{"formula": "LaGaGe", "sg": "P-6m2", "xc": "MACE-MPA-0 (machine-learned potential)", "shear modulus (Hill average) [GPa]": 42.96, "Young's modulus (Hill average) [GPa]": 106.3, "elastic constant C11 [GPa]": 115.4, "elastic constant C12 [GPa]": 44.39, "elastic constant C13 [GPa]": 42.25, "elastic constant C33 [GPa]": 118.7}
{"formula": "SrPbTi2O6", "sg": "P4/mmm", "case": "on the lattice of SrCaTi2O6", "xc": "GGA-PBEsol", "shear modulus (Hill average) [GPa]": 117.7, "Young's modulus (Hill average) [GPa]": 298.5, "elastic constant C11 [GPa]": 381.2, "elastic constant C12 [GPa]": 130.3, "elastic constant C13 [GPa]": 131.3}